Computed values

HSE06 hybrid DFT gives the point defect Ir<sub>Al</sub> in monoclinic ordered In<sub>0.125</sub>Al<sub>0.875</sub>N (space group Cm) (ordered alloy, Wyckoff position 4b, coordinated by 4 N at an average distance of 1.90 Å) an emission width at 300 K (electron capture at charge +1) of 0.59 eV.
DD-RSH-CAM predicts that the point defect Hf<sub>C</sub> in zinc-blende silicon carbide (remark: a charge may not be stable) has an emission width at 300 K (hole capture at charge +1) of 0.39 eV.
HSE06 hybrid DFT gives the point defect Gd<sub>Nb</sub> in B-niobium(V) oxide (remark: a charge may not be stable) an emission width at 300 K (electron capture at charge -1) of 0.78 eV.
DD-RSH-CAM gives Ni on Si's site in diamond cubic Si (space group Fd-3m) (remark: this method missed its lab check on levels) an emission width at 300 K (electron capture at charge 0) of 0.22 eV.
DD-RSH-CAM predicts that the point defect P<sub>S</sub> in wurtzite cadmium sulphide (space group P6<sub>3</sub>mc) (remark: a charge may not be stable; this method missed its lab check on levels) has an emission width at 300 K (electron capture at charge 0) of 0.39 eV.
HSE06 hybrid DFT predicts that the point defect Mg<sub>i</sub> in ferroelectric lithium niobate (space group R3c) (remark: a lower state may be missing; the guest may have taken a host atom's site; this method missed its lab check on levels) has an emission width at 300 K (hole capture at charge +1) of 0.64 eV.
DD-RSH-CAM gives the point defect Au<sub>Zr</sub> in monoclinic zirconium dioxide (space group P2<sub>1</sub>/c) an emission width at 300 K (hole capture at charge -2) of 0.77 eV.
DD-RSH-CAM predicts that the point defect W<sub>i</sub> in corundum (aluminum oxide) (remark: a lower state may be missing; the guest may have taken a host atom's site; this method missed its lab check on levels) has an emission width at 300 K (electron capture at charge +4) of 0.88 eV.
DD-RSH-CAM gives the point defect Zn<sub>i</sub> in ceria (cerium dioxide) (remark: a lower state may be missing; this method missed its lab check on levels) an emission width at 300 K (hole capture at charge +1) of 0.67 eV.
HSE06 hybrid DFT predicts that the point defect Pt<sub>Si</sub> in α-silicon nitride (6c Wyckoff site, 4 N neighbors, mean distance 1.74 Å) has an emission width at 300 K (hole capture at charge -2) of 0.63 eV.
HSE06 hybrid DFT gives the point defect Ta<sub>Hf</sub> in 1T-hafnium disulfide (space group P-3m1) (remark: a charge may not be stable; this method missed its lab check on levels) an emission width at 300 K (hole capture at charge 0) of 0.33 eV.
HSE06 hybrid DFT gives Fe on Ga's site in GaAl7N8 (space group Cm) (an ordered alloy) (remark: this method missed its lab check on levels) an emission width at 300 K (hole capture at charge -1) of 0.59 eV.
DD-RSH-CAM predicts that the point defect Si<sub>P</sub> in ZB indium phosphide (remark: a charge may not be stable; this method missed its lab check on levels) has an emission width at 300 K (electron capture at charge 0) of 0.23 eV.
HSE06 hybrid DFT predicts that the point defect Si<sub>F</sub> in tetragonal magnesium fluoride has an emission width at 300 K (hole capture at charge +2) of 1.00 eV.
DD-RSH-CAM gives the point defect Mo<sub>i</sub> in zinc-blende ZnTe (remark: a lower state may be missing; this method missed its lab check on levels) an emission width at 300 K (electron capture at charge +2) of 0.30 eV.
HSE06 hybrid DFT predicts that the point defect Re<sub>Hf</sub> in o-hafnia (space group Pca2<sub>1</sub>) has an emission width at 300 K (hole capture at charge 0) of 0.74 eV.
HSE06 hybrid DFT predicts that the point defect C<sub>O</sub> in rutile germania has an emission width at 300 K (hole capture at charge -1) of 0.64 eV.
HSE06 hybrid DFT gives the point defect F<sub>O</sub> in triclinic ordered Hf<sub>0.5</sub>Zr<sub>0.5</sub>O<sub>2</sub> (space group P-1) (ordered alloy, host site 2i (neighbors: 1 × Hf, 2 × Zr, 1 × O, ⟨d⟩ = 2.20 Å)) (remark: this method missed its lab check on levels) an emission width at 300 K (hole capture at charge 0) of 0.59 eV.
DD-RSH-CAM predicts that the point defect B<sub>O</sub> in C-type dysprosia (remark: an unsure finite-size correction) has an emission width at 300 K (electron capture at charge +5) of 0.61 eV.
DD-RSH-CAM gives the point defect K<sub>i</sub> in cubic diamond (carbon) (remark: the carriers may be the host's own; a lower state may be missing; not converged with the cell's size; this method missed its lab check on levels) an emission width at 300 K (hole capture at charge 0) of 0.31 eV.
HSE06 hybrid DFT gives the point defect Cu<sub>i</sub> in cubic magnesium oxide (space group Fm-3m) (remark: a lower state may be missing; this method missed its lab check on levels) an emission width at 300 K (electron capture at charge +2) of 0.79 eV.
HSE06 hybrid DFT predicts that Cl on O's site in tetragonal BaTiO3 (space group P4mm) (on the 1b site with 2 Ti neighbours at a mean 2.05 Å) (remark: the perfect host is probably unstable at 0 K; this method missed its lab check on levels) has an emission width at 300 K (hole capture at charge 0) of 0.61 eV.
HSE06 hybrid DFT gives the point defect W<sub>Ga</sub> in alpha-gallium nitride an emission width at 300 K (electron capture at charge +3) of 0.56 eV.
HSE06 hybrid DFT gives the point defect Ce<sub>Ga</sub> in β-gallium(III) oxide (4i Wyckoff site, 6 O neighbours, mean distance 2.00 Å) (remark: not checked against measurements) an emission width at 300 K (hole capture at charge 0) of 0.70 eV.